compound & case & method & remark & result \\
\hline
bare β-Ga$_2$O$_3$ (010) surface & surface Ga atom (bonded to 4 O; level with the adsorbate-free surface's top heavy atom; one of 2 alike) beside intact adsorbed acetic acid, adsorbed at a surface density of 0.73 × 10¹⁴ per cm² & PBEsol ΔSCF on r²SCAN+rVV10 geometries & its lab check passed, but had no case like this; the surface is metastable, as it has a lower form; at best metastable, as a reacted form is lower; a bond of the surface opens & Ga 2p3/2 core-level shift with respect to the substrate line 0.05 eV \\
bare (100) face of MgO & Ga atom (bonded to 3 C, and to O of the surface) of intact adsorbed GaEt3, adsorbed at a surface density of 0.71 × 10¹⁴ per cm² & r²SCAN ΔSCF on r²SCAN+rVV10 geometries & not checked against measurements & Ga 2p3/2 core-level shift (CLS) vs. gas-phase TEGa Ga bonded to 3 C -2.08 eV; initial-state part of the Ga 2p3/2 shift (relative to Ga bonded to 3 C in gaseous GaEt3) -1.05 eV; final-state (screening) part of the Ga 2p3/2 shift (relative to Ga bonded to 3 C in gaseous GaEt3) -1.03 eV \\